{"compound": "amorphous Al2O3 with 7.2 OH per nm²", "system": "reaction O-H* + AlMe3 → O-AlMe2* + CH4 (first ligand exchange), 1.11 nm² cell", "method": "r²SCAN+rVV10", "remark": "one patch of a glass that a learned potential made", "Bader charge on the reacting H atom in the transition state [e]": 0.46, "Bader charge on the reacting Al atom in the transition state [e]": 2.44, "Bader charge on the reacting C atom in the transition state [e]": -0.64}
{"compound": "breaking of the Ge-Si bond in a cluster model of SiGe, GeH2(SiH3)-SiH3, on reaction with HF2⁻ in the aqueous phase", "system": "microsolvated with 1 extra H2O, 1 mol·L⁻¹ etchant, adduct-free direct route", "method": "ωB97M-V/SMD//B3LYP-D4", "remark": "this method missed its lab check; with so few waters the separated reactants lie too high, so the etchant seems too reactive", "relative electronic energy of the pre-reactive complex (separated reactants set to zero) [kJ mol⁻¹]": -18.3, "electronic energy of the transition state relative to the separated reactants (Si-F forms, Ge-F forms, Ge-Si breaks and H transfer) [kJ/mol]": 120.1, "electronic energy of the product complex relative to the isolated reactants [kJ mol⁻¹]": -26.2}